clean AlSb(110) surface, reaction Zn(CH3)2(g) → ZnCH3* + CH3* (dissociative adsorption; ZnCH3 goes to the Sb atom and CH3 to the Al atom) at two bonded surface atoms (bare Al and bare Sb), slab model with a 1.61 nm² lateral cell
functional: r2SCAN+rVV10
d(Zn-Sb) of the new bond, product: 2.53 Å
d(C-Al) of the new bond, product: 1.96 Å